crystal & case & functional & remark & lower limit of log10(uptake rate on TiN(100) / uptake rate on Si3N4) at 350 °C & upper bound of the log10 uptake-rate ratio of TiN(100) to Si3N4 at 350 °C \\
\hline
bare TiN(100) compared with a-Si3N4 terminated by 4.3 NH2 and 4.3 NH groups per nm² & initial uptake of RuO4 after the inhibitor pyrrole (100 Pa; a full layer wherever it stays), precursor at 10 Pa & transition-state theory on optB88-vdW//r²SCAN+rVV10 (no better than guessing on published processes) & r2SCAN+rVV10 missed its lab check on sticking probabilities; first steps on ideal surfaces, not a film's selectivity; one patch of a glass that a learned potential made; the limits are for a further step that takes 1 s or no time; the slab has a lower form; this approach missed its lab check on selectivity; uptake on Si3N4 is rough; uptake on TiN(100) may be too high & 6.7 & 8.4 \\